BiTeF [P63mc] by a fit to the RPA's screening (on r2SCAN's bands) → reciprocal screening length 1.16 Å⁻¹
Be4MgTeSe4 [P21] by a fit to the RPA's screening (on r2SCAN's bands) → reciprocal screening length 1.24 Å⁻¹
BaB2Se6 [Cmce] by a fit to the RPA's screening (on r2SCAN's bands) → reciprocal screening length 1.20 Å⁻¹
Al2MgH8 [P2] by a fit to the RPA's screening (on r2SCAN's bands) → reciprocal screening length 1.19 Å⁻¹
NaN3 [C2/m] by a fit to the RPA's screening (on r2SCAN's bands) → reciprocal screening length 1.33 Å⁻¹
Tl4GeS4 [Cc] by a fit to the RPA's screening (on r2SCAN's bands) → reciprocal screening length 1.18 Å⁻¹
cubic SrF2 [Fm-3m] by a fit to the RPA's screening (on r2SCAN's bands) → reciprocal screening length 1.46 Å⁻¹
GaAl3P4 [P21] by a fit to the RPA's screening (on r2SCAN's bands) → reciprocal screening length 1.22 Å⁻¹
B-type Y2O3 by a fit to the RPA's screening (on r2SCAN's bands) → reciprocal screening length 1.43 Å⁻¹
LiNa2As [P63/mmc] by a fit to the RPA's screening (on r2SCAN's bands) → reciprocal screening length 1.03 Å⁻¹
GaAlPoTe4 [I-4] by a fit to the RPA's screening (on r2SCAN's bands) → reciprocal screening length 1.15 Å⁻¹
strontiohurlbutite (SrBe2P2O8) by a fit to the RPA's screening (on r2SCAN's bands) → reciprocal screening length 1.41 Å⁻¹